Computed values

optB86b-vdW run on LaCo2Si [R-3m] finished: density of states N(E) averaged over approximately EF ± 0.2 eV = 0.841 states/eV per atom, mean carrier speed at the Fermi energy = 2.418 10⁵ m/s
DFT-PBEsol run on ReMoO6 [Pmm2], -1.5% uniaxial strain along [010] finished: lattice constant a = 3.770 Å, unit cell dimension b = 7.433 Å, lattice parameter c = 3.816 Å, mass density = 5.872 g/cm3, ⟨dNN⟩ = 1.836 Å, shortest bond length from Mo to its first coordination sphere = 1.759 Å